amorphous InGaZnO4 (cooled at 270 K/ps), Zn atom (bonded to 4 O at 1.89 to 2.12 Å), defect-free, quenched sample 4
functional: DFT-r2SCAN
remark: such values missed their lab check; a learned potential made the glass
QCC C_Q for Zn-67: 27.0 MHz
quadrupole asymmetry parameter η: 0.81